| compound | space group | system | method | remark | result | lab value |
|---|---|---|---|---|---|---|
| CuRhNi2Al2 | Amm2 | - | DFT (r2SCAN) | - | formation energy -0.44 eV/atom | - |
| Cu2AgPSe4 | I-42m, #121 | - | hybrid DFT (HSE06) | - | mean electron effective mass 0.14 m_e | - |
| Ni4CrY | F-43m, #216 | - | PET-OMat-S (machine-learned potential) | - | formation energy -0.16 eV/atom | - |
| UIrSb | F-43m | - | DFT (r2SCAN) | - | elastic Debye temperature 208.5 K | - |
| Co2Ge | P-62m | - | DFT (r2SCAN) | - | density 9.060 g/cm³; mean distance to the nearest neighbour 2.401 Å; lattice constant a 6.688 Å; lattice constant c 2.704 Å; mean distance from the Co site to its first shell of neighbours 2.577 Å | Co2Ge (hexagonal, P63/mmc): density 8.91 g/cm³ |
| AlPt6Hf | Amm2, #38 | - | DFT (LDA) | - | density of states within about 0.4 eV of the Fermi level 0.464 states/eV per atom | - |
| Al4Mn8TiTa3 | Pm-3m, #221 | - | DFT-PBEsol | - | computed band gap 0.00 eV | - |
| C2H4N2Te2 | P21/c | - | rVV10 | - | formation energy 0.25 eV/atom | - |
| InGaB2As4 | P1 | - | DFT (r2SCAN) | - | volume 19.2 Å³/atom | - |
| SnGeS2Se2 | - | two-dimensional crystal | DFT-PBEsol | - | lattice constant a 3.612 Å; lattice constant b 6.249 Å; mean distance to the nearest neighbour 2.497 Å; height between the outermost atoms 3.109 Å | - |
| AlAgGeO4 | I-4, #82 | - | MACE-MPA-0 (machine-learned potential) | - | volume 15.1 Å³/atom | - |
| PdTi2ZrSi4 | Pm, #6 | +1.6% biaxial strain in the (010) plane | DFT (r2SCAN) | - | longest distance from Ti to its first shell of neighbours 3.042 Å; strain normal to the (010) plane -1.339 % | - |
| Co2Fe7 | P-3m1, #164 | - | EAM (force field) | - | elastic constant C44 65.51 GPa; Poisson's ratio (Hill average) 0.315; longitudinal speed of sound in a polycrystal 5.893 km/s; transverse speed of sound in a polycrystal 3.064 km/s; elastic Debye temperature 451.4 K | - |
| Fe6Ga2N | Fm-3m | - | DFT-PBEsol | doubtful: the cell is unstable against strain in DFT | longitudinal speed of sound in a polycrystal 6.294 km/s; transverse speed of sound in a polycrystal 3.013 km/s; elastic Debye temperature 459.5 K | - |
| Bi2InAg2 | P21/m, #11 | - | DFT-PBEsol | - | formation energy 0.07 eV/atom | - |
| hcp Ti | - | - | DFT (LDA) | - | density of states within about 0.2 eV of the Fermi level 1.134 states/eV per atom; mean Fermi velocity 2.471 10⁵ m/s | - |